First-principles data

Within HISS, interstitial H near the a-Al2O3/a-SiO2 interface (amorphous Al2O3 layer, 1.5 Å away from interface 1, bonded to 1 oxygen when the charge is +1 and to 2 aluminum when it is -1) (remark: one site in one model; shallow levels aren't counted; its depth differs with its charge) is found to have an energetically favored charge state with the Fermi level at the top of the valence band of amorphous Al2O3 of 1 e and an equilibrium charge state at EF = EC in a-Al2O3 of -1 e.